Calculated properties

* Ti3SnCN (P-3m1): r2SCAN (remark: metallic, and in good metals electrons carry most of the heat) bulk over shear modulus 1.62, longitudinal sound speed 7.18 km/s, transverse sound speed 4.18 km/s, mean sound speed 4.64 km/s, Debye temperature 588 K, minimum lattice thermal conductivity 1.6 W/(m K)
* Ag1 S8 Sn3 Tl2 (R3m): r2SCAN+rVV10 electrons per atom (filled shells, Tl 6s) 1.9, band centre from the Fermi level (filled shells, Tl 6s) -4.73 eV, electrons per atom (filled shells, Tl 6p) 0.8, electrons per atom (filled shells, Ag 4d) 9.6, band centre from the Fermi level (filled shells, Ag 4d) -4.05 eV, electrons per atom (filled shells, Sn 5s) 1.2
* B2 C2 Ra1 (I4/mcm): r2SCAN field gradient Vzz (Ra) -55.5 ×10²¹ V/m², field gradient's asymmetry (Ra) 0.00, field gradient Vzz (B) 2.71 ×10²¹ V/m², field gradient's asymmetry (B) 0.12, quadrupole coupling size (B) 2.66 MHz, highest NQR line (B) 1.33 MHz
* Sc5Co2Ga (I4/mcm): r2SCAN states at the Fermi level per eV per atom of its element (Sc 3d) 0.74, states at the Fermi level per eV per atom of its element (Co 3d) 0.58, states at the Fermi level per eV per atom of its element (Ga 4s) 0.017, states at the Fermi level per eV per atom of its element (Ga 4p) 0.50
* Rb2SrI2Cl2 (I4/mmm): r2SCAN+rVV10 mean Bader basin volume (Rb) 32.1 Å³, mean Bader basin volume (Sr) 18.0 Å³, mean Bader basin volume (I) 63.7 Å³, mean Bader basin volume (Cl) 36.3 Å³
* Ba2 Br1 F3 (P-3m1): r2SCAN computed least direct gap 6.10 eV
* Cl2 F2 Rb1 Tl1 (Cmcm): HSE06 computed least direct gap 3.68 eV, computed band gap with spin-orbit coupling 3.49 eV, computed least direct gap with spin-orbit coupling 3.69 eV
* Pt1 Rh2 Y3 Zn3 (P-62m): r2SCAN plasma frequency 3.96 eV, rms Fermi velocity 4.42 ×10⁵ m/s, resistivity times mean free path 15.0 ×10⁻¹⁶ Ω m², lowest plasma frequency 3.58 eV, highest plasma frequency 4.63 eV, resistivity times mean free path along best axis 10.7 ×10⁻¹⁶ Ω m²
* Hf1 Ni1 O4 Zn1 (Imma): r2SCAN+U shifted to the HSE06 gap refractive index at long wavelengths 2.00, electronic permittivity 3.99, refractive index at 589 nm 2.04, birefringence at long wavelengths 0.062, birefringence at 589 nm 0.065, Abbe number 37
* Cu2 Pd1 (I4/mmm): r2SCAN states at the Fermi level per eV per atom of its element (Pd 4d) 0.21, states at the Fermi level per eV per atom of its element (Cu 3d) 0.099
* CaHfZnSb3 (P21/m): r2SCAN+rVV10 states at Fermi level with spin-orbit coupling 0.25 per eV per atom
* In1 Rh5 Ta4 (P4/mmm): r2SCAN absorption of a small sphere in water (400 to 700 nm) 12 μm²/μm³, absorption of a small sphere in water (700 to 1350 nm) 5.6 μm²/μm³
* Cr1 Ir2 Ti3 (P4/mmm): r2SCAN magnetisation 0.047 T, spin polarisation at Fermi level -38 %
* rock-salt LaBi: r2SCAN+rVV10 states at the Fermi level 0.078 per eV per atom
* Bi2 Cs1 Ga1 K2 (Ibam): r2SCAN+rVV10 volume 42 Å³ per atom
* Mo2Te3S (P3m1): r2SCAN+rVV10 distance to the next valence band 0.65 eV